formula  method  remark  thermochemical threshold at 0 K [eV]
the gas-phase dissociative ionization e⁻ + BCl2(NHtBu) → BCl(NHtBu) + Cl⁺ + 2 e⁻  CCSD(T)//ωB97X-D3(BJ)  not checked against measurements  17.99